Within r²SCAN, an In atom (bonded to 6 O; 3.85 Å from the defect) at an O vacancy holding one H (charge +1; as H on metal; the missing O was bonded to 2 In and 2 Ga; nearest metals Ga at 2.0 Å, In at 2.1 Å, Ga at 2.3 Å, In at 2.7 Å and Ga at 3.3 Å) in a-InGaO (In:Ga = 3:1) (remark: not checked against measurements; a learned potential made the glass; without the cell's charged background, about 0.2 eV higher per unit of positive charge; with the core hole its sign may differ) is found to have an initial-state ΔBE(In 1s) vs. the In mean in the defect-free film of -0.30 eV and an initial-state In 1s core-level binding energy shift relative to the same atom in the defect-free structure of -0.01 eV.